compound; symmetry; case; theory; orientationally averaged κph at T = 450 K from the BTE with HSE06 force constants [W/mK]; lowest principal lattice thermal conductivity (LTC) at 450 K from an HSE06 phonon BTE calculation [W/mK]; anisotropy factor κ_lat(max)/κ_lat(min) at T = 450 K from the BTE with the HSE06 hybrid functional; average fractional linewidth Γ/ω at T = 450 K from the HSE06 phonon BTE [%]; relative coherence contribution to the lattice thermal conductivity at 450 K (BTE, HSE06) [%]
Cu7Ba5K7O12; Cm, #8; temperature: 450; Boltzmann equation in the hybrid HSE06; 1.01; 0.94; 1.16; 7.34; 37.23